DFT results

| formula | symmetry | system | theory | energy of a vacancy of the least electronegative element with the RPA's correction [eV] |
|---|---|---|---|---|
| Ti$_{3}$Si$_{2}$ | P4/mbm, #127 | v$_\text{Ti}$[0] | r2SCAN with the RPA's correction | 3.49 |
| Pd2Be | I4/mmm | neutral Be vacancy | r2SCAN with the RPA's correction | 2.16 |